Computed values

[HSE06 on r2SCAN+rVV10 geometries] P42/nmc tetragonal ZrO2 containing 25% cerium on the metal sites, no applied stress, one SQS realization with cell contents Zr24Ce8O64 (remark: not checked against measurements): calculated band gap (counting any defect levels) = 3.95 eV
[HSE] AlSb (F-43m), Co on Al's site: distance from the Co atom to its nearest neighbour, Sb (charge 0) = 2.60 Å, displacement of the Co atom from the lattice site (charge 0) = 0.03 Å, distance from the Co atom to its nearest neighbour, Sb (charge -1) = 2.61 Å, displacement of the Co atom from the lattice site (charge -1) = 0.04 Å, distance from the Co atom to its nearest neighbour, Sb (charge -2) = 2.55 Å, displacement of the Co atom from the lattice site (charge -2) = 0.10 Å
[r2SCAN+rVV10] polar o-ZrO2 with 6.25% of the cations replaced by Ti, in-plane cell vectors of the polar phase's (001) plane scaled by -2% biaxial strain, own orientation of lowest energy, one special quasi-random Zr30Ti2O64 cell (remark: not checked against measurements): energy relative to the polar Pca21 film = -18.8 meV per formula unit
[LAK on r2SCAN geometries] amorphous oxide of In and Ga in the atomic ratio 3:1, O atom (bonded to 2 In and 2 Ga; 2.79 Å from the defect) at an O vacancy holding one H (charge -1; as H on metal; the missing O was bonded to 3 In and 1 Ga; nearest metals Ga at 1.3 Å, In at 1.7 Å, In at 2.6 Å, In at 2.6 Å and In at 3.7 Å) (remark: such values missed their lab check; a learned potential made the glass; metals trap two of the electrons, and in HSE06 such forms are almost never as stable as charge +1): quadrupole coupling C_Q of ¹⁷O = -2.12 MHz
[harmonic transition-state theory on RPBE//rev-vdW-DF2] BHI* → BH* + I* on Mo(110) (remark: no saddle, as the path falls straight to the products): log10 of the forward rate constant in s⁻¹ (200 °C) = 12.0, log10 of the forward rate constant in s⁻¹ (300 °C) = 12.0, log10 of the forward rate constant in s⁻¹ (400 °C) = 12.1, log10 of the backward rate constant in s⁻¹ (300 °C, per site at unit coverages) = 4.2
[r²SCAN] a-InGaZnO (In:Ga:Zn = 2:2:1), O atom (bonded to 3 In and 1 Ga; 3.86 Å from the defect) at interstitial H (charge -1; as a hydroxyl; nearest metals Ga at 2.4 Å, In at 2.6 Å, In at 2.7 Å, In at 3.2 Å and In at 3.2 Å) (remark: such values missed their lab check; a learned potential made the glass; metals trap two of the electrons, and in HSE06 such forms are almost never as stable as charge +1; includes a lasting rearrangement of the glass): quadrupole coupling C_Q of ¹⁷O = 2.78 MHz, field-gradient asymmetry η = 0.59
[r²SCAN] low-density a-InGaZnO4 (ρ = 4.75 g/cm³), In atom (bonded to 4 O and 1 H; to 5 O without the defect; 2.29 Å from the defect) at an O vacancy holding one H (charge +1; as H on metal; the missing O was bonded to 3 In; nearest metals In at 2.0 Å, In at 2.2 Å, In at 2.3 Å, Ga at 3.2 Å and Zn at 3.6 Å) (remark: not checked against measurements; a learned potential made the glass; without the cell's charged background, about 0.2 eV higher per unit of positive charge; with the core hole its sign may differ): initial-state In 1s binding-energy shift (relative to its element's mean in the defect-free film) = 1.00 eV, initial-state In 1s binding-energy shift (relative to the same atom without the defect) = 0.75 eV
[r2SCAN+rVV10] amorphous SiO2 with 4.1 OH per nm², reaction O-H* + Ru(PhEt)(Et-chd) → O-Ru(PhEt)(Et-chd·H)* (Ru(PhEt)(Et-chd) = (1-ethyl-1,4-cyclohexadiene)(ethylbenzene)ruthenium) at a full inhibitor layer of bis(dimethylamino)dimethylsilane (bound by SiMe2(NMe2)2 + H* → SiC4H12N* + C2H7N; 2.1 per nm²), less one molecule per cell,, 1.45 nm² cell (remark: not checked against measurements; a spectator ligand has slipped on or left its metal; one patch of a glass that a learned potential made; the reference layer relaxed to a lower form; the slab has a lower form): transition-state energy (relative to the separated reactants) = 0.75 eV, activation barrier (from the adsorbed state) = 1.79 eV, shift of the transition-state energy by the inhibitor (inhibited less uninhibited surface, each at its best site) = 1.55 eV
[rev-vdW-DF2 with HSE06 band edges] GaAl7N8 (Cm), interstitial H, an ordered alloy, with the pure elements as reservoirs (remark: a lower state may be missing; not checked against measurements): formation energy with Fermi level in mid gap = 1.73 eV, most stable charge with Fermi level in mid gap = 1 e
[LAK] interstitial O atom in a symmetric Ru(0001)/amorphous HfO2/Ru(0001) structure, distance to the outermost electrode plane 2.2 Å, interface 1, sheet density 10.5×10¹³ cm⁻² (remark: one site in one model): number of Bader electrons that the electrode gains from the defect = -0.98, Bader charge of the O atom = -1.33 e
[ωB97X-D3(BJ)] gaseous NbF4⁻, singlet, anion of: niobium tetrafluoride: Nb-F distance (center to ligand) = 1.921 Å, smallest F-Nb-F angle = 90 degrees, largest F-Nb-F angle = 171 degrees
[LC-ωPBE-D3(BJ)/SMD//B3LYP-D4] the aqueous cleavage of the Ge-Si bond of GeF3-SiH3 (a cluster model of SiGe) by OH⁻, 3 further explicit waters, etchant at 1 mol/L, associative path (remark: this method missed its lab check; the change with temperature is unreliable; ωB97M-V's barriers for Ge and SiGe are far above those from measured etch rates): log10 of the Eyring rate per bond in s⁻¹ (80 °C, 1 mol/L of etchant) = -11.0
[rev-vdW-DF2 with HSE06 band edges] beta-Si3N4, H interstitial defect, Δμ_i = 0 for all elements, relative to the elemental phases (remark: a lower state may be missing; not checked against measurements): formation energy with Fermi level in mid gap = 1.56 eV, most stable charge with Fermi level in mid gap = 1 e
[r2SCAN+rVV10] bare (111)-oriented iridium surface, Sn atom (in Cl3Sn; bonded to 3 Cl, and to Ir of the surface) of reacted SnCl4 (split into Cl3Sn (on Ir) and Cl (on Ir)), surface coverage 0.98 nm⁻² (remark: other products may be lower): shortest bond length Sn-Cl = 2.61 Å, longest bond length Sn-Cl = 2.81 Å, bond length Sn-Ir (to the surface) = 2.64 Å, height above the adsorbate-free surface's top heavy atom = 2.6 Å
[r2SCAN on HSE06 geometries] α-Al2O3, complex of a substitutional Cl impurity at the O site and a vacancy on the Al sublattice, charge +1, spin 1/2, about C1 symmetry, nucleus: O with 3 Al at 1.88 to 1.92 Å, with the most spin (remark: the ground state is unsure; in a test radical the isotropic part was over 25% off the all-electron value): isotropic ¹⁷O hyperfine coupling a = -100 MHz, axial ¹⁷O hyperfine coupling b (A∥ = a + 2b) = -96.0 MHz
[rev-vdW-DF2] an adatom of Pd on free-standing monolayer 1T-SnS2 (remark: such values missed their lab check): transition level above valence band (+2/+1) = -0.15 eV, transition level below conduction band (+2/+1) = 1.63 eV, transition level relative to the vacuum level (+2/+1) = -7.09 eV, transition level above valence band (+1/0) = 0.37 eV, transition level below conduction band (+1/0) = 1.11 eV, transition level relative to the vacuum level (+1/0) = -6.57 eV
[one-shot HSE06 on r2SCAN+rVV10 orbitals and geometries] vacuum-separated ZrO2 (101) slab containing 8 cation planes and constructed from the non-centrosymmetric orthorhombic structure (space group Pca2_1), polar direction c, N-for-O substitution on the positive side and F-for-O on the negative side, each at 1 per 37 Å² (remark: not checked against measurements): surface energy (mean of both faces, relative to the crystal and free HF and NH3 and H2O at 0 K) = 1.66 J/m², energy relative to the bulk monoclinic (P21/c) phase and free HF and NH3 and H2O at 0 K = 541.7 meV per cation, energy of the crystal that it was cut from relative to the bulk monoclinic (P21/c) phase = 62.4 meV per cation, energy change from the bare film (per pair of charges put on the faces, taking up HF and NH3 and giving off H2O, negative if favorable) = -0.570 eV, change in ionisation energy from the bare film (from the bulk band edge, mean of both faces) = 0.16 eV
[ωB97M-V//ωB97X-D3(BJ)] gaseous MoCl5(NHtBu), name: (tert-butylamido)pentachloromolybdenum (remark: the neutral has a lower form; the ion is at best metastable): change in the cation's energy on relaxing from the neutral's geometry (the cation is rearranged) = -2.16 eV
[scalar-relativistic ωB97M-V] isolated neutral Si–Fe atom pair, lowest state found, E(AB) − E(A) − E(B) (remark: not checked against measurements): interaction energy (1.1 Å apart) = 34.56 eV, interaction energy (1.2 Å apart) = 21.61 eV, interaction energy (1.3 Å apart) = 13.23 eV, interaction energy (1.4 Å apart) = 7.833 eV, interaction energy (1.5 Å apart) = 4.353 eV, interaction energy (1.6 Å apart) = 1.854 eV
[RPBE//r2SCAN+rVV10] initially bare diamond(100), with symmetric dimers (2×1), after adsorbing 15.8 O per nm², reaction 1/2 O2(g) → O(surface), 1.01 nm² cell (remark: r2SCAN+rVV10 missed its lab check on metals; a rebuilt layer, which a real surface needn't reach; r2SCAN+rVV10's magnetism here may be an artefact): mean reaction energy (from zero up to this coverage) = -2.53 eV, mean reaction energy (from 7.9 per nm² up to this coverage) = -2.68 eV
[r²SCAN] polar o-HfO2 with 6.25% of the cations replaced by Ti, ε = -3% (biaxial), (001) film, Hf30Ti2O64 SQS supercell, uniform P reversal along the tetragonal-mediated path (remark: not checked against measurements; the tetragonal structure is no minimum here, so the path may pass by others): switching barrier = 98.1 meV per formula unit, energy of the reversed state relative to the start, with the dopants left in place = 2.1 meV per formula unit, spontaneous polarization (half the charge switched along c) = 63.3 μC/cm²
[rev-vdW-DF2] NH overlayer on Rh(111), slab area 1.01 × 10⁻¹⁴ cm² per cell: mean formation energy per adsorbate (1.0 per nm², against NH3(g) and H2(g)) = -0.25 eV, mean formation energy per adsorbate (4.0 per nm², against NH3(g) and H2(g)) = -0.15 eV, mean formation energy per adsorbate (6.0 per nm², against NH3(g) and H2(g)) = -0.05 eV, mean formation energy per adsorbate (7.9 per nm², against NH3(g) and H2(g)) = 0.08 eV, mean formation energy per adsorbate (9.9 per nm², against NH3(g) and H2(g)) = 0.28 eV, mean formation energy per adsorbate (13.9 per nm², against NH3(g) and H2(g)) = 0.68 eV
[ωB97M-V with measured sublimation enthalpies and rev-vdW-DF2's formation energy of the solid] the reaction Mo((CH3)3CN)2(N(CH3)2)2(g) + 2 SiCl4(g) + 5 H2(g) → MoSi2(s) + 2 CH3C(CH2)CH3(g) + 2 CH3NCH2(g) + 8 HCl(g) + 2 NH3(g) (remark: this method missed its lab check): reaction enthalpy at 298 K = 5.19 eV
[r2SCAN-D4//ωB97X-D3(BJ)] gas-phase dissociative ionization e⁻ + AlMe(OMe)2 → Al(OMe)2⁺ + CH3 + 2 e⁻ (remark: not checked against measurements): thermochemical threshold energy at 0 K = 10.30 eV